First-principles data

With PBE0-D3(BJ)//ωB97X-D3(BJ), we obtain for the gas-phase dissociative electron attachment e⁻ + CoCp(CO) → Co(CO)⁻ + Cp (remark: not checked against measurements) a thermochemical threshold energy at 0 K of 3.04 eV.